Computed values

With PBE0-D3(BJ), we obtain for the gas-phase reaction Ti(MeCp)(OMe)3 → Ti(MeCp)(OMe)2 + OMe a Ti-O bond length to the leaving ligand in the reactant of 1.834 Å, a summed Wiberg-Mayer bond order to the departing ligand of 0.89, a relaxed bond stiffness (inverse compliance) of the bond being cleaved of 306 N/m, a Bader charge of the leaving ligand in the reactant of -0.59 e and a D_e (frozen fragment geometries) of 402 kJ mol⁻¹.

With PBE0-D3(BJ), we obtain for the gas-phase reaction Ti(OMe)4(thf) → Ti(OMe)4 + THF (thf: tetrahydrofuran) a Ti-O bond length to the leaving ligand in the reactant of 2.356 Å, a summed Wiberg-Mayer bond order to the departing ligand of 0.17, a relaxed bond stiffness (inverse compliance) of the bond being cleaved of 32 N/m, a Bader charge of the leaving ligand in the reactant of 0.03 e and a D_e (frozen fragment geometries) of 73 kJ mol⁻¹.

With PBE0-D3(BJ), we obtain for the gas-phase reaction Ti(SiH3)(OMe)3 → Ti(SiH3)(OMe)2 + OMe a Ti-O bond length to the leaving ligand in the reactant of 1.765 Å, a summed Wiberg-Mayer bond order to the departing ligand of 1.03, a relaxed bond stiffness (inverse compliance) of the bond being cleaved of 431 N/m, a Bader charge of the leaving ligand in the reactant of -0.57 e and a D_e (frozen fragment geometries) of 455 kJ mol⁻¹.

With PBE0-D3(BJ), we obtain for the gas-phase reaction Ti(C5Me5)(OiPr)3 → Ti(C5Me5)(OiPr)2 + OiPr a Ti-O bond length to the leaving ligand in the reactant of 1.842 Å, a summed Wiberg-Mayer bond order to the departing ligand of 0.87, a relaxed bond stiffness (inverse compliance) of the bond being cleaved of 299 N/m, a Bader charge of the leaving ligand in the reactant of -0.60 e and a D_e (frozen fragment geometries) of 422 kJ mol⁻¹.